With ωB97M-V/SMD//B3LYP-D4 with no outer waters, we obtain for [Cu(C₂H₂N₃)(H₂O)₅]⁺ dissolved in water (octahedral, doublet, ligand bound by 1 ring N; ligand, in any protonation state: 1,2,4-triazole) a highest occupied MO energy of -9.614 eV, a LUMO energy level (E_LUMO, potentially a diffuse state) of -0.676 eV, an implicit-solvent free energy of solvation of -367.1 kJ/mol and a total dipole moment (COM origin) of 16.45 D.
Calculations on [SnF(OH)₄(H₂O)]- (solvent: water) (S = 0 state in an octahedral environment) with ωB97M-V/SMD//B3LYP-D4 with no outer waters yield a highest occupied MO energy of -10.469 eV, a LUMO energy level (E_LUMO, potentially a diffuse state) of 0.407 eV, an implicit-solvent free energy of solvation of -337.6 kJ/mol and a total dipole moment (COM origin) of 6.95 D.
Calculations on aqueous [Fe(C3H4N2)2(H2O)4]³⁺ (octahedral, sextet, ligand bound by 2 ring N, protonated at ring N ×2; ligand, in any protonation state: pyrazole) with ωB97M-V/SMD//B3LYP-D4 with no outer waters yield a highest occupied MO energy of -10.280 eV, a LUMO energy level (E_LUMO, potentially a diffuse state) of -2.537 eV, an implicit-solvent free energy of solvation of -1668.6 kJ/mol and a total dipole moment (COM origin) of 14.78 D.
With ωB97M-V/SMD//B3LYP-D4 with no outer waters, we obtain for [Cr(OH)₄(H₂O)₂]- (solvent: water) (S = 3/2 state in an octahedral environment) a highest occupied MO energy of -8.835 eV, a LUMO energy level (E_LUMO, potentially a diffuse state) of 0.729 eV, an implicit-solvent free energy of solvation of -387.0 kJ/mol and a total dipole moment (COM origin) of 5.25 D.
With ωB97M-V/SMD//B3LYP-D4 with no outer waters, we obtain for [In(C₃H₆NO₃)(H₂O)₄]2+ in water (octahedral, singlet, ligand bound by 1 amine N and 1 carboxyl O, protonated at alcohol O; ligand, in any protonation state: L-serinate) a highest occupied MO energy of -10.421 eV, a LUMO energy level (E_LUMO, potentially a diffuse state) of 0.005 eV, an implicit-solvent free energy of solvation of -1034.9 kJ/mol and a total dipole moment (COM origin) of 22.01 D.
Calculations on [Ga(C₇H₅O₂)(H₂O)₅]2+ in water (octahedral, singlet, ligand bound by 1 carboxyl O; ligand, in any protonation state: benzoate) with ωB97M-V/SMD//B3LYP-D4 with no outer waters yield a highest occupied MO energy of -9.618 eV, a LUMO energy level (E_LUMO, potentially a diffuse state) of 0.208 eV, an implicit-solvent free energy of solvation of -991.6 kJ/mol and a total dipole moment (COM origin) of 27.75 D.
With ωB97M-V/SMD//B3LYP-D4 with no outer waters, we obtain for [Fe(CH₂N₄)(OH)(H₂O)₄]2+ in water (octahedral, sextet, ligand bound by 1 ring N, protonated at ring N; ligand, in any protonation state: tetrazolate) a highest occupied MO energy of -11.263 eV, a LUMO energy level (E_LUMO, potentially a diffuse state) of -1.604 eV, an implicit-solvent free energy of solvation of -884.5 kJ/mol and a total dipole moment (COM origin) of 8.58 D.
With ωB97M-V/SMD//B3LYP-D4 with no outer waters, we obtain for the C₃H₇NO₃ molecule in water (singlet, protonated at alcohol O and amine N; ligand, in any protonation state: L-serinate) a highest occupied MO energy of -9.999 eV, a LUMO energy level (E_LUMO, potentially a diffuse state) of 0.937 eV, an implicit-solvent free energy of solvation of -175.7 kJ/mol and a dipole moment of 13.22 D.
Calculations on aqueous [Ru(HO2)2(H2O)4]²⁺ (octahedral, singlet, ligand bound by 2 O, protonated at O ×2; ligand, in any protonation state: peroxide) with ωB97M-V/SMD//B3LYP-D4 with no outer waters yield a highest occupied MO energy of -10.334 eV, a LUMO energy level (E_LUMO, potentially a diffuse state) of -2.335 eV, an implicit-solvent free energy of solvation of -962.2 kJ/mol and a total dipole moment (COM origin) of 10.99 D.
With ωB97M-V/SMD//B3LYP-D4 with no outer waters, we obtain for aqueous [Ni(C2H4NO2)(OH)(H2O)3] (octahedral, triplet, ligand bound by 1 amine N and 1 carboxyl O; ligand, in any protonation state: glycinate) a highest occupied MO energy of -9.146 eV, a LUMO energy level (E_LUMO, potentially a diffuse state) of 0.650 eV, an implicit-solvent free energy of solvation of -194.4 kJ/mol and a dipole moment of 9.73 D.
With ωB97M-V/SMD//B3LYP-D4 with no outer waters, we obtain for [Zn(C₂H₈N₂)₂(H₂O)₂]2+ in water (octahedral, singlet, ligand bound by 4 amine N; ligand, in any protonation state: ethylenediamine) a highest occupied MO energy of -9.863 eV, a LUMO energy level (E_LUMO, potentially a diffuse state) of 0.597 eV, an implicit-solvent free energy of solvation of -780.4 kJ/mol and a total dipole moment (COM origin) of 2.47 D.
With ωB97M-V/SMD//B3LYP-D4 with no outer waters, we obtain for aqueous [Au(HSO4)(OH)(H2O)2]⁺ (square planar, singlet, ligand bound by 1 sulfuryl O, protonated at sulfuryl O; ligand, in any protonation state: sulfate) a highest occupied MO energy of -11.469 eV, a LUMO energy level (E_LUMO, potentially a diffuse state) of -2.203 eV, an implicit-solvent free energy of solvation of -489.7 kJ/mol and a total dipole moment (COM origin) of 22.73 D.
Calculations on the [Hf(NH₂O)(OH)₃(H₂O)₂] species in an aqueous medium (distorted pentagonal bipyramidal, singlet, ligand bound by 1 O on N and 1 amine N; ligand, in any protonation state: hydroxylamine) with ωB97M-V/SMD//B3LYP-D4 with no outer waters yield a highest occupied MO energy of -9.764 eV, a LUMO energy level (E_LUMO, potentially a diffuse state) of 0.674 eV, an implicit-solvent free energy of solvation of -173.8 kJ/mol and a dipole moment of 9.54 D.
With ωB97M-V/SMD//B3LYP-D4 with no outer waters, we obtain for [Au(NH₃)₂]⁺ dissolved in water (singlet state, linear geometry) a highest occupied MO energy of -9.943 eV, a LUMO energy level (E_LUMO, potentially a diffuse state) of 1.003 eV, an implicit-solvent free energy of solvation of -253.9 kJ/mol and a total dipole moment (COM origin) of 0.01 D.
With ωB97M-V/SMD//B3LYP-D4 with no outer waters, we obtain for [Cu(NH₂OH)(OH)(H₂O)₃]⁺ dissolved in water (square pyramidal, doublet, ligand bound by 1 amine N, protonated at O on N; ligand, in any protonation state: hydroxylamine) a highest occupied MO energy of -9.994 eV, a LUMO energy level (E_LUMO, potentially a diffuse state) of -0.449 eV, an implicit-solvent free energy of solvation of -356.1 kJ/mol and a total dipole moment (COM origin) of 12.48 D.
With ωB97M-V/SMD//B3LYP-D4 with no outer waters, we obtain for [Ni(C₂H₇NO)₂(H₂O)₂]2+ in water (octahedral, triplet, ligand bound by 2 alcohol OH and 2 amine N, protonated at coordinated alcohol O ×2; ligand, in any protonation state: ethanolamine) a highest occupied MO energy of -9.728 eV, a LUMO energy level (E_LUMO, potentially a diffuse state) of 0.585 eV, an implicit-solvent free energy of solvation of -809.4 kJ/mol and a total dipole moment (COM origin) of 3.15 D.
With ωB97M-V/SMD//B3LYP-D4 with no outer waters, we obtain for the [TaF₂(OH)₃(H₂O)] species in an aqueous medium (distorted octahedron, spin multiplicity 1) a highest occupied MO energy of -11.391 eV, a LUMO energy level (E_LUMO, potentially a diffuse state) of 0.693 eV, an implicit-solvent free energy of solvation of -128.2 kJ/mol and a dipole moment of 11.31 D.
Calculations on [CrF(H₂O)₅]⁺ dissolved in water (oct., mult. = 5) with ωB97M-V/SMD//B3LYP-D4 with no outer waters yield a highest occupied MO energy of -7.776 eV, a LUMO energy level (E_LUMO, potentially a diffuse state) of 0.378 eV, an implicit-solvent free energy of solvation of -392.4 kJ/mol and a total dipole moment (COM origin) of 14.43 D.
Calculations on [Sn(OH)(H₂O)₃]⁺ dissolved in water (distorted seesaw, singlet) with ωB97M-V/SMD//B3LYP-D4 with no outer waters yield a highest occupied MO energy of -9.780 eV, a LUMO energy level (E_LUMO, potentially a diffuse state) of 0.577 eV, an implicit-solvent free energy of solvation of -355.9 kJ/mol and a total dipole moment (COM origin) of 11.81 D.
With ωB97M-V/SMD//B3LYP-D4 with no outer waters, we obtain for [Co(C₂H₃N)(H₂O)₅]2+ in water (octahedral, quartet, ligand bound by 1 N; ligand, in any protonation state: acetonitrile) a highest occupied MO energy of -10.644 eV, a LUMO energy level (E_LUMO, potentially a diffuse state) of 0.370 eV, an implicit-solvent free energy of solvation of -816.8 kJ/mol and a total dipole moment (COM origin) of 3.57 D.
Calculations on [TiO(H₃SiO₄)(OH)₂]- (solvent: water) (tetrahedral, singlet, ligand bound by 1 O, protonated at O ×3; ligand, in any protonation state: silicate) with ωB97M-V/SMD//B3LYP-D4 with no outer waters yield a highest occupied MO energy of -10.604 eV, a LUMO energy level (E_LUMO, potentially a diffuse state) of 0.635 eV, an implicit-solvent free energy of solvation of -299.6 kJ/mol and a total dipole moment (COM origin) of 6.72 D.
Calculations on aqueous [Fe(H2O)6]²⁺ (octahedral, quintet) with ωB97M-V/SMD//B3LYP-D4 with no outer waters yield a highest occupied MO energy of -8.986 eV, a LUMO energy level (E_LUMO, potentially a diffuse state) of 0.289 eV, an implicit-solvent free energy of solvation of -913.9 kJ/mol and a total dipole moment (COM origin) of 6.34 D.
Calculations on aqueous [MnCl4(H2O)2]⁻ (octahedral, quintet) with ωB97M-V/SMD//B3LYP-D4 with no outer waters yield a highest occupied MO energy of -9.303 eV, a LUMO energy level (E_LUMO, potentially a diffuse state) of -2.040 eV, an implicit-solvent free energy of solvation of -248.4 kJ/mol and a total dipole moment (COM origin) of 2.91 D.
Calculations on [In(C₆H₈N₃O₂)(H₂O)₃]2+ in water (octahedral, singlet, ligand bound by 1 amine N, 1 carboxyl O and 1 ring N, protonated at ring N; ligand, in any protonation state: L-histidinate) with ωB97M-V/SMD//B3LYP-D4 with no outer waters yield a highest occupied MO energy of -9.280 eV, a LUMO energy level (E_LUMO, potentially a diffuse state) of 0.087 eV, an implicit-solvent free energy of solvation of -969.2 kJ/mol and a total dipole moment (COM origin) of 22.03 D.
Calculations on aqueous [Pb(CH2N5)(H2O)4]⁺ (roughly square pyramidal, singlet, ligand bound by 1 ring N; ligand, in any protonation state: 5-aminotetrazolate) with ωB97M-V/SMD//B3LYP-D4 with no outer waters yield a highest occupied MO energy of -8.829 eV, a LUMO energy level (E_LUMO, potentially a diffuse state) of 0.601 eV, an implicit-solvent free energy of solvation of -366.7 kJ/mol and a total dipole moment (COM origin) of 10.59 D.
With ωB97M-V/SMD//B3LYP-D4 with no outer waters, we obtain for the [TiCl₃(OH)(H₂O)₂] species in an aqueous medium (distorted octahedron, spin multiplicity 1) a highest occupied MO energy of -10.396 eV, a LUMO energy level (E_LUMO, potentially a diffuse state) of -1.041 eV, an implicit-solvent free energy of solvation of -110.0 kJ/mol and a dipole moment of 11.37 D.
Calculations on [FeCl(OH)(H₂O)₄]⁺ dissolved in water (geometry: octahedral, multiplicity: 6) with ωB97M-V/SMD//B3LYP-D4 with no outer waters yield a highest occupied MO energy of -10.422 eV, a LUMO energy level (E_LUMO, potentially a diffuse state) of -1.283 eV, an implicit-solvent free energy of solvation of -382.2 kJ/mol and a total dipole moment (COM origin) of 14.13 D.
Calculations on aqueous HNO2 (singlet, protonated at O; ligand, in any protonation state: nitrite) with ωB97M-V/SMD//B3LYP-D4 with no outer waters yield a highest occupied MO energy of -10.624 eV, a LUMO energy level (E_LUMO, potentially a diffuse state) of 0.351 eV, an implicit-solvent free energy of solvation of -12.7 kJ/mol and a dipole moment of 3.28 D.
Calculations on aqueous [PbF2(H2O)] (distorted trigonal pyramidal, singlet) with ωB97M-V/SMD//B3LYP-D4 with no outer waters yield a highest occupied MO energy of -10.492 eV, a LUMO energy level (E_LUMO, potentially a diffuse state) of 0.716 eV, an implicit-solvent free energy of solvation of -169.9 kJ/mol and a dipole moment of 11.91 D.
With ωB97M-V/SMD//B3LYP-D4 with no outer waters, we obtain for the aqueous species RuF₅(H₂O)²⁻ (octahedral coordination, spin doublet) a highest occupied MO energy of -7.841 eV, a LUMO energy level (E_LUMO, potentially a diffuse state) of 0.783 eV, an implicit-solvent free energy of solvation of -957.2 kJ/mol and a total dipole moment (COM origin) of 10.41 D.
With ωB97M-V/SMD//B3LYP-D4 with no outer waters, we obtain for the [ReO₃Cl(H₂O)₂] species in an aqueous medium (distorted octahedron, spin multiplicity 1) a highest occupied MO energy of -10.888 eV, a LUMO energy level (E_LUMO, potentially a diffuse state) of -0.815 eV, an implicit-solvent free energy of solvation of -125.4 kJ/mol and a dipole moment of 11.67 D.
Calculations on [Bi(H₂PO₄)(H₂O)₇]2+ in water (square antiprismatic, singlet, ligand bound by 1 phosphoryl O, protonated at phosphoryl O ×2; ligand, in any protonation state: phosphate) with ωB97M-V/SMD//B3LYP-D4 with no outer waters yield a highest occupied MO energy of -10.695 eV, a LUMO energy level (E_LUMO, potentially a diffuse state) of 0.435 eV, an implicit-solvent free energy of solvation of -976.7 kJ/mol and a total dipole moment (COM origin) of 16.58 D.